Relaxed structures from a DFT study of these cases:
- the F-O pair (F off-centre on a vacant Si site and O off-centre on a vacant Ni site) in NiSi (Pnma); MnP type structure, 96-site supercell
- F off-centre on a vacant Si site in NiSi (Pnma); MnP type structure, 96-site supercell
- O off-centre on a vacant Ni site in NiSi (Pnma); MnP type structure, 96-site supercell

They can include metastable forms, forms that only their symmetry keeps from distorting, and reference structures, such as a clean host or a free molecule. Many lattices were held, and may come from another functional. Learned potentials proposed many of the starting structures, and made any amorphous part.

A supercell with F in place of Si and O in place of Ni (1 F, 47 Ni, 1 O and 47 Si atoms), relaxed in r2SCAN:
96
Lattice="0 0 -11.1399 0 -10.0301 -5.5699 -10.2255 0 -5.5699" pbc="T T T"
Ni -10.196 -9.173 -21.244
Si -9.314 -9.172 -19.047
Si -9.319 -5.849 -19.044
Ni -7.706 -7.516 -18.441
Ni -5.141 -7.528 -17.754
Si -6.754 -9.171 -17.157
Si -6.741 -5.845 -17.167
Si -8.571 -7.497 -16.253
Si -3.469 -7.484 -16.217
Si -8.587 -4.183 -16.249
Si -8.587 -0.832 -16.249
Ni -10.164 -9.151 -15.67
Ni -10.196 -5.872 -15.674
Ni -5.066 -9.144 -15.632
Ni -5.07 -5.784 -15.637
Ni -10.184 -2.508 -15.643
Ni -7.614 -9.165 -14.97
Ni -2.526 -9.204 -15.002
Ni -7.616 -5.821 -14.97
Ni -2.518 -5.743 -14.986
Ni -7.668 -2.508 -14.969
Si -6.01 -7.474 -14.377
Si -0.947 -7.512 -14.398
Si -6.03 -4.144 -14.315
Si -6.03 -0.871 -14.315
F -3.553 -2.508 -13.711
Si -9.319 -9.196 -13.474
Si -4.207 -9.181 -13.47
Si -9.314 -5.873 -13.477
Si -4.19 -5.792 -13.431
Si -9.319 -2.508 -13.44
Ni -7.706 -7.529 -12.872
Ni -2.606 -7.524 -12.872
Ni -7.741 -4.189 -12.851
Ni -2.591 -4.173 -12.855
Ni -7.741 -0.826 -12.851
Ni -2.591 -0.842 -12.855
Ni -5.141 -7.517 -12.185
Ni -0.048 -7.512 -12.2
Ni -0.037 -4.167 -12.195
Ni -5.24 -4.235 -12.128
Ni -5.24 -0.78 -12.128
Si -6.741 -9.2 -11.598
Si -1.647 -9.19 -11.593
Si -6.754 -5.874 -11.587
Si -1.661 -5.835 -11.627
Si -6.739 -2.508 -11.621
Si -1.637 -2.508 -11.574
Si -8.571 -7.548 -10.683
Si -8.561 -4.195 -10.657
Si -3.499 -4.162 -10.698
Si -3.499 -0.853 -10.698
Si -8.561 -0.82 -10.657
Si -3.469 -7.561 -10.647
Ni -5.07 -9.261 -10.067
Ni -10.164 -5.894 -10.1
Ni -5.066 -5.902 -10.062
Ni -10.112 -2.508 -10.085
Ni -5.075 -2.508 -10.094
Ni -2.518 -9.302 -9.416
Ni -7.616 -9.224 -9.4
Ni -7.614 -5.88 -9.401
Ni -2.526 -5.841 -9.432
Ni -7.596 -2.508 -9.409
Ni -2.508 -2.508 -9.389
Si -6.01 -7.571 -8.807
Si -0.947 -7.533 -8.828
Si -6.02 -4.2 -8.834
Si -0.905 -4.201 -8.836
Si -6.02 -0.815 -8.834
Si -0.905 -0.814 -8.836
Si -4.19 -9.253 -7.862
Si -4.207 -5.864 -7.9
Si -9.303 -2.508 -7.911
Si -4.194 -2.508 -7.898
Ni -2.606 -7.521 -7.302
Ni -7.704 -4.195 -7.314
Ni -2.585 -4.218 -7.334
Ni -7.704 -0.82 -7.314
Ni -2.585 -0.797 -7.334
Ni -0.048 -7.533 -6.63
Ni -5.146 -4.171 -6.636
Ni -0.036 -4.22 -6.607
Ni -5.146 -0.844 -6.636
Ni -0.036 -0.795 -6.607
Si -1.507 -2.508 -6.203
Si -1.661 -9.21 -6.057
Si -6.787 -2.508 -6.065
Si -1.647 -5.855 -6.023
Si -3.469 -4.133 -5.142
Si -3.469 -0.882 -5.142
O -2.736 -2.508 -4.897
Ni -5.242 -2.508 -4.514
Si -0.869 -4.189 -3.256
Si -0.869 -0.826 -3.256
Ni -0.037 -0.848 -1.055

A supercell with F in place of Si and O in place of Ni (1 F, 47 Ni, 1 O and 47 Si atoms), relaxed in r2SCAN:
96
Lattice="0 0 -11.1399 0 -10.0301 -5.5699 -10.2255 0 -5.5699" pbc="T T T"
Ni -10.177 -9.199 -21.221
Si -9.325 -9.198 -19.036
Si -9.313 -5.849 -19.03
Ni -7.719 -7.543 -18.439
Ni -5.154 -7.558 -17.751
Si -6.755 -9.215 -17.151
Si -6.758 -5.869 -17.173
Si -1.651 -9.197 -17.119
Si -8.572 -4.168 -16.252
Si -8.57 -0.848 -16.257
Si -8.563 -7.516 -16.236
Si -3.475 -7.51 -16.221
Ni -10.175 -9.19 -15.669
Ni -5.079 -5.845 -15.658
Ni -5.076 -9.123 -15.628
Ni -10.172 -5.855 -15.644
Ni -10.162 -2.506 -15.64
Ni -7.62 -9.188 -14.966
Ni -7.617 -5.805 -14.972
Ni -2.516 -5.813 -14.974
Ni -7.596 -2.516 -14.962
Ni -2.521 -9.179 -14.941
Si -6.034 -0.88 -14.475
Si -6.034 -7.475 -14.364
Si -0.915 -7.515 -14.38
Si -5.958 -4.127 -14.349
Si -9.313 -9.204 -13.465
Si -4.211 -9.151 -13.453
Si -9.309 -5.846 -13.452
Si -9.325 -2.51 -13.457
Si -4.202 -5.781 -13.444
F -3.497 -2.507 -13.408
O -4.986 -0.569 -13.214
Ni -7.723 -7.504 -12.873
Ni -2.596 -7.497 -12.871
Ni -7.715 -4.168 -12.869
Ni -7.789 -0.844 -12.862
Ni -2.546 -4.256 -12.782
Ni -2.492 -0.783 -12.749
Ni -5.156 -7.472 -12.198
Ni -0.033 -7.516 -12.185
Ni -0.027 -4.15 -12.193
Ni -5.231 -4.214 -12.13
Si -6.765 -9.174 -11.627
Si -1.647 -9.189 -11.612
Si -1.618 -5.862 -11.583
Si -6.756 -5.847 -11.595
Si -6.712 -2.467 -11.619
Si -1.625 -2.511 -11.532
Si -8.585 -7.538 -10.672
Si -3.457 -7.515 -10.694
Si -8.563 -4.171 -10.678
Si -3.502 -4.185 -10.663
Si -8.568 -0.84 -10.689
Si -3.581 -0.819 -10.666
Ni -5.076 -9.136 -10.163
Ni -10.175 -5.86 -10.088
Ni -5.076 -5.902 -10.057
Ni -10.174 -2.506 -10.097
Ni -5.066 -2.549 -10.07
Ni -7.606 -9.226 -9.403
Ni -2.518 -9.209 -9.422
Ni -7.63 -5.874 -9.406
Ni -2.513 -5.865 -9.397
Ni -7.601 -2.505 -9.41
Ni -2.532 -2.511 -9.373
Si -6.006 -0.823 -8.873
Si -6.028 -7.557 -8.798
Si -0.91 -7.537 -8.813
Si -6.028 -4.22 -8.822
Si -0.915 -4.18 -8.81
Si -0.938 -0.837 -8.827
Si -4.187 -9.165 -7.921
Si -4.197 -5.889 -7.881
Si -9.289 -2.51 -7.919
Si -4.22 -2.521 -7.872
Ni -2.586 -7.551 -7.283
Ni -7.712 -4.202 -7.316
Ni -2.605 -4.202 -7.308
Ni -7.694 -0.825 -7.323
Ni -2.612 -0.823 -7.305
Ni -5.168 -4.227 -6.65
Ni -5.166 -0.806 -6.677
Ni -0.045 -7.539 -6.619
Ni -0.04 -4.184 -6.612
Ni -0.067 -0.832 -6.625
Si -6.765 -2.517 -6.088
Si -1.644 -2.509 -6.066
Si -1.643 -5.855 -6.029
Si -3.5 -4.186 -5.134
Si -3.529 -0.828 -5.119
Ni -5.116 -2.534 -4.641
Ni -2.521 -2.511 -3.995
Si -0.901 -4.18 -3.256
Si -0.907 -0.835 -3.265
Ni -0.007 -0.87 -1.061

A supercell with F in place of Si and O in place of Ni (1 F, 47 Ni, 1 O and 47 Si atoms), relaxed in r2SCAN:
96
Lattice="0 0 -11.1399 0 -10.0301 -5.5699 -10.2255 0 -5.5699" pbc="T T T"
Ni -10.194 -9.186 -21.212
Si -9.293 -9.203 -19.022
Si -9.324 -5.839 -19.037
Ni -7.725 -7.504 -18.428
Ni -5.166 -7.529 -17.76
Si -6.782 -9.152 -17.151
Si -6.783 -5.818 -17.149
Si -8.568 -7.456 -16.21
Si -3.474 -7.493 -16.24
Si -8.621 -4.036 -16.186
Si -8.621 -0.979 -16.186
O -7.696 -2.508 -16.143
Ni -10.171 -9.162 -15.66
Ni -5.075 -5.814 -15.656
Ni -5.084 -9.099 -15.638
Ni -10.194 -5.859 -15.642
Ni -7.632 -9.158 -14.98
Ni -2.52 -9.182 -14.975
Ni -2.519 -5.819 -14.967
Ni -7.617 -5.682 -14.981
Si -0.923 -7.517 -14.377
Si -6.062 -7.45 -14.381
Si -5.955 -4.043 -14.324
Si -5.955 -0.972 -14.324
Si -9.324 -9.206 -13.467
Si -4.207 -9.139 -13.485
Si -9.293 -5.842 -13.452
Si -4.225 -5.8 -13.454
Si -9.239 -2.508 -13.524
F -3.545 -2.508 -13.486
Ni -7.725 -7.541 -12.858
Ni -2.599 -7.505 -12.865
Ni -2.566 -4.26 -12.794
Ni -7.719 -4.185 -12.847
Ni -7.719 -0.83 -12.847
Ni -2.566 -0.755 -12.794
Ni -5.166 -7.516 -12.19
Ni -0.029 -7.505 -12.188
Ni -0.019 -4.131 -12.186
Ni -5.248 -4.274 -12.108
Ni -5.248 -0.741 -12.108
Si -6.783 -9.227 -11.579
Si -1.637 -9.186 -11.601
Si -6.782 -5.893 -11.581
Si -1.63 -5.86 -11.586
Si -6.722 -2.508 -11.649
Si -1.688 -2.508 -11.567
Si -3.474 -7.553 -10.67
Si -8.574 -4.187 -10.663
Si -3.521 -4.202 -10.665
Si -8.574 -0.828 -10.663
Si -3.521 -0.813 -10.665
Si -8.568 -7.589 -10.64
Ni -5.075 -9.232 -10.086
Ni -10.171 -5.884 -10.09
Ni -5.084 -5.946 -10.068
Ni -10.156 -2.508 -10.087
Ni -5.077 -2.508 -10.091
Ni -0.104 -2.508 -10.022
Ni -7.617 -9.363 -9.411
Ni -2.519 -9.226 -9.397
Ni -7.632 -5.888 -9.41
Ni -2.52 -5.863 -9.405
Ni -7.603 -2.508 -9.432
Ni -2.559 -2.508 -9.389
Si -6.017 -4.226 -8.875
Si -6.017 -0.789 -8.875
Si -6.062 -7.595 -8.811
Si -0.923 -7.528 -8.808
Si -0.932 -4.197 -8.792
Si -0.932 -0.818 -8.792
Si -4.225 -9.246 -7.884
Si -4.207 -5.906 -7.915
Si -9.27 -2.508 -7.913
Si -4.208 -2.508 -7.883
Ni -7.697 -4.228 -7.37
Ni -7.697 -0.787 -7.37
Ni -2.599 -7.54 -7.295
Ni -2.615 -4.206 -7.318
Ni -2.615 -0.809 -7.318
Ni -5.154 -4.249 -6.661
Ni -5.154 -0.766 -6.661
Ni -0.029 -7.54 -6.618
Ni -0.028 -4.183 -6.617
Ni -0.028 -0.832 -6.617
Si -6.554 -2.508 -6.316
Si -1.605 -2.508 -6.101
Si -1.63 -9.185 -6.016
Si -1.637 -5.859 -6.031
Si -3.462 -4.187 -5.147
Si -3.462 -0.828 -5.147
Ni -5.006 -2.508 -4.61
Ni -2.445 -2.508 -4.023
Si -0.899 -4.191 -3.258
Si -0.899 -0.824 -3.258
Ni -0.019 -0.884 -1.046

A supercell with F in place of Si and O in place of Ni (1 F, 47 Ni, 1 O and 47 Si atoms), relaxed in r2SCAN:
96
Lattice="0 0 -11.1399 0 -10.0301 -5.5699 -10.2255 0 -5.5699" pbc="T T T"
Ni -10.168 -9.206 -21.229
Si -9.319 -9.207 -19.037
Si -9.319 -5.839 -19.036
Ni -7.728 -7.535 -18.448
Ni -5.143 -7.513 -17.748
Si -6.757 -9.167 -17.16
Si -6.814 -5.855 -17.201
Si -8.595 -4.149 -16.253
Si -8.565 -0.844 -16.263
Si -8.602 -7.529 -16.239
Si -3.523 -7.399 -16.189
Ni -10.186 -9.225 -15.673
Ni -10.19 -5.844 -15.655
Ni -10.178 -2.468 -15.66
Ni -5.094 -9.133 -15.61
Ni -5.248 -5.859 -15.626
Ni -7.628 -9.189 -14.972
Ni -2.532 -9.063 -14.973
Ni -7.672 -5.825 -14.986
Ni -7.603 -2.503 -14.976
Si -0.885 -7.499 -14.37
Si -6.053 -7.496 -14.331
Si -5.991 -4.147 -14.341
Si -5.958 -0.889 -14.347
Si -9.319 -9.225 -13.484
Si -9.306 -5.844 -13.453
Si -4.147 -5.808 -13.52
Si -9.298 -2.486 -13.478
Si -4.198 -9.156 -13.436
F -3.618 -2.447 -13.422
Ni -7.735 -7.527 -12.857
Ni -2.596 -7.519 -12.856
Ni -7.718 -4.169 -12.865
Ni -7.706 -0.831 -12.865
Ni -2.572 -4.217 -12.811
Ni -2.574 -0.719 -12.769
Ni -5.149 -7.488 -12.175
Ni -0.051 -7.53 -12.187
Ni -5.217 -4.251 -12.151
Ni -0.048 -4.139 -12.194
Ni -5.224 -0.749 -12.119
Si -6.74 -9.194 -11.597
Si -1.663 -9.215 -11.594
Si -6.744 -5.858 -11.603
Si -1.634 -5.848 -11.631
Si -6.714 -2.504 -11.618
Si -1.651 -2.474 -11.557
Si -8.547 -7.555 -10.66
Si -3.46 -7.539 -10.663
Si -8.547 -4.161 -10.671
Si -3.501 -4.175 -10.674
Si -8.572 -0.845 -10.683
Si -3.497 -0.78 -10.631
Ni -5.064 -9.211 -10.085
Ni -10.067 -5.861 -10.085
Ni -5.069 -5.901 -10.056
Ni -10.172 -2.497 -10.095
Ni -5.059 -2.493 -10.091
Ni -7.603 -9.244 -9.394
Ni -2.526 -9.237 -9.409
Ni -7.595 -5.86 -9.407
Ni -2.505 -5.845 -9.431
Ni -7.602 -2.496 -9.403
Ni -2.53 -2.492 -9.395
Si -0.909 -7.552 -8.852
Si -6.025 -7.557 -8.799
Si -6.014 -4.192 -8.837
Si -0.907 -4.147 -8.843
Si -6.014 -0.815 -8.829
Si -0.95 -0.81 -8.822
Si -4.216 -9.224 -7.88
Si -4.176 -5.875 -7.9
Si -9.31 -2.498 -7.919
Si -4.218 -2.517 -7.886
Ni -2.585 -7.569 -7.357
Ni -2.596 -4.155 -7.359
Ni -7.71 -4.179 -7.323
Ni -7.699 -0.831 -7.312
Ni -2.613 -0.836 -7.3
Ni -0.028 -7.571 -6.619
Ni -5.144 -4.231 -6.642
Ni -0.03 -4.135 -6.616
Ni -5.148 -0.826 -6.643
Ni -0.047 -0.849 -6.621
Si -1.455 -5.856 -6.277
Si -6.752 -2.519 -6.065
Si -1.658 -9.142 -5.985
Si -1.663 -2.535 -6.041
Si -3.549 -4.332 -5.062
Si -3.485 -0.895 -5.089
O -2.612 -5.871 -4.982
Ni -5.123 -2.526 -4.58
Ni -2.519 -2.674 -3.982
Si -0.888 -4.209 -3.253
Si -0.958 -0.861 -3.261
Ni -0.042 -0.845 -1.059

A supercell with F in place of Si and O in place of Ni (1 F, 47 Ni, 1 O and 47 Si atoms), relaxed in r2SCAN:
96
Lattice="0 0 -11.1399 0 -10.0301 -5.5699 -10.2255 0 -5.5699" pbc="T T T"
Ni -10.178 -9.209 -21.233
Si -9.302 -9.201 -19.04
Si -9.328 -5.862 -19.049
Ni -7.709 -7.533 -18.442
Ni -5.154 -7.556 -17.76
Si -6.727 -5.85 -17.178
Si -6.783 -9.16 -17.134
Si -8.579 -4.161 -16.307
Si -8.574 -7.47 -16.231
Si -3.489 -7.48 -16.225
Ni -10.178 -9.165 -15.669
Ni -10.178 -5.836 -15.663
Ni -5.077 -9.125 -15.628
Ni -5.072 -5.716 -15.631
Ni -10.2 -2.508 -15.645
Ni -2.522 -9.173 -14.979
Ni -7.628 -9.146 -14.975
Ni -2.513 -5.81 -14.975
Ni -7.601 -5.74 -14.983
Ni -7.737 -2.508 -15.042
O -5.716 -2.508 -14.781
Si -0.922 -7.524 -14.392
Si -6.028 -7.444 -14.396
Si -5.933 -4.112 -14.241
Si -5.933 -0.903 -14.241
Si -9.328 -9.184 -13.479
Si -4.216 -9.148 -13.473
Si -9.302 -5.844 -13.471
F -3.535 -2.508 -13.55
Si -4.181 -5.792 -13.429
Si -9.331 -2.508 -13.434
Ni -7.709 -7.513 -12.872
Ni -2.597 -7.51 -12.868
Ni -7.726 -4.183 -12.847
Ni -2.559 -4.243 -12.791
Ni -7.726 -0.832 -12.847
Ni -2.559 -0.772 -12.791
Ni -5.154 -7.489 -12.19
Ni -0.037 -7.52 -12.198
Ni -0.041 -4.155 -12.21
Ni -5.242 -4.275 -12.071
Ni -5.242 -0.74 -12.071
Si -6.727 -9.195 -11.608
Si -1.654 -9.192 -11.603
Si -6.783 -5.885 -11.564
Si -1.636 -5.866 -11.589
Si -6.726 -2.508 -11.61
Si -1.647 -2.508 -11.55
Si -8.574 -7.575 -10.662
Si -3.489 -7.566 -10.656
Si -8.583 -4.19 -10.652
Si -3.492 -4.186 -10.657
Si -8.583 -0.825 -10.652
Si -3.492 -0.829 -10.657
Ni -5.072 -9.329 -10.061
Ni -10.178 -5.88 -10.099
Ni -5.077 -5.921 -10.058
Ni -10.159 -2.508 -10.096
Ni -5.07 -2.508 -10.08
Ni -7.601 -9.306 -9.413
Ni -2.513 -9.235 -9.405
Ni -7.628 -5.899 -9.405
Ni -2.522 -5.872 -9.409
Ni -7.608 -2.508 -9.412
Ni -2.533 -2.508 -9.374
Si -6.025 -4.212 -8.859
Si -6.025 -0.803 -8.859
Si -6.028 -7.602 -8.826
Si -0.922 -7.521 -8.822
Si -0.921 -4.186 -8.817
Si -0.921 -0.829 -8.817
Si -4.181 -9.253 -7.859
Si -4.216 -5.897 -7.903
Si -9.28 -2.508 -7.907
Si -4.22 -2.508 -7.874
Ni -7.715 -4.23 -7.358
Ni -7.715 -0.785 -7.358
Ni -2.597 -7.535 -7.298
Ni -2.616 -4.208 -7.339
Ni -2.616 -0.807 -7.339
Ni -5.176 -4.206 -6.673
Ni -5.176 -0.809 -6.673
Ni -0.037 -7.525 -6.628
Ni -0.039 -4.198 -6.614
Ni -0.039 -0.817 -6.614
Si -6.738 -2.508 -6.177
Si -1.623 -2.508 -6.111
Si -1.636 -9.179 -6.019
Si -1.654 -5.854 -6.033
Si -3.475 -4.161 -5.175
Si -8.579 -0.854 -5.167
Si -3.475 -0.854 -5.175
Ni -2.438 -2.508 -4.047
Si -0.895 -4.186 -3.265
Si -0.895 -0.829 -3.265
Ni -0.041 -0.86 -1.07
